interstitial H in amorphous InGaZnO4 of low density (5.24 g/cm³), charge +1, as a hydroxyl whose O is bonded to Ga at 1.88 Å, In at 2.15 Å, with the next O 2.47 Å from H / DFT-r2SCAN (remark: a learned potential made the glass; this method's wavenumbers just missed their lab check) / O-H stretching frequency in the harmonic approximation 3753 1/cm / O–H distance 0.966 Å / QTAIM charge of H 0.61 e